Simulation summary

Within DFT (PBEsol), the CdSn₄Se₅ (100) surface (I4/m) (slab thickness = 9.3 Å) is found to have a CBM depth below vacuum of 3.86 eV.
NaLiPdZnO₄ (P2/m) was studied in MACE-MPA-0 (machine-learned potential), where its V/N equals 10.8 Å³ per atom.
the MnFe₃ (0001) surface (P6₃/mmc) (slab thickness = 9.7 Å) was studied in DFT (PBEsol) (remark: doubtful), where its E_surf equals 3.18 J/m².
Within r2SCAN meta-GGA, the CsAu₂P (010) surface (Cmcm) (slab thickness = 21.6 Å) is found to have a CBM depth below vacuum of 2.05 eV.
A (110)-oriented film of Al₂Se₃ (roughly 7 Å in thickness, outermost Se sites occupied by Te) was studied in r2SCAN meta-GGA, where its calculated lowest direct bandgap equals 2.338 eV.
A neutral Ni antisite on the Y site (Ni_Y) in Y₃IrNi₂Al₃ (P31m) (calculated in a cell of 27 atoms) was studied in r2SCAN meta-GGA, where its average outward relaxation of the first-neighbor shell around the defect equals -0.141 Å and its largest displacement magnitude among host-lattice atoms equals 0.547 Å.
Within DFT (PBEsol), Ca₂RhAgN (P4/mmm) is found to have a density of states N(E) averaged over approximately EF ± 0.4 eV of 0.377 states/eV per atom.
Gd on the Lu site (Gd_Lu) in scheelite LuVO₄ (substituted fraction x = 1/4) was studied in DFT (PBEsol), where its substitution energy equals -0.07 eV.
A neutral Si vacancy (V_Si) in Y₂TiNbSi₂ (P4̄m2) (calculated in a cell of 24 atoms) was studied in r2SCAN meta-GGA, where its density of states N(E) averaged over approximately EF ± 0.4 eV equals 0.664 states/eV per atom and its largest local spin magnetic moment μ_spin equals 0.516 μ_B.
A neutral Cu vacancy (site 1 of 4) in MgY3Cu8 (Cm) (36-atom cell, from the pure elements) was studied in PET-OMAD-S (machine-learned potential), where its formation energy equals 1.17 eV.
Within BLYP, the (001) surface of NbNiAs (Pnma) (10.8 Å film) (remark: doubtful: it includes the strain energy of another functional's geometry) is found to have an E_surf of 1.03 J/m².
A neutral I vacancy (V_I) in a sheet of Mg₂MnI₆ (calculated in a cell of 36 atoms) was studied in DFT (PBEsol), where its work function Φ equals 3.67 eV.
the SrMg₂InSn (100) surface (I4mm) (slab thickness = 4.7 Å) was studied in r2SCAN meta-GGA, where its work function Φ equals 3.43 eV.
Within MEAM (force field), the PdNi₆ (112̄0) surface (R3̄m) (slab thickness = 6.3 Å) is found to have an E_surf of 1.89 J/m².
PtNi₂B (Cmcm) was studied in DFT-LDA, where its density of states N(E) averaged over approximately EF ± 0.2 eV equals 0.576 states/eV per atom.
Within HISS, the Y₃Pd₂ (100) surface (P4/mbm) (slab thickness = 15.4 Å) is found to have a work function Φ of 3.27 eV.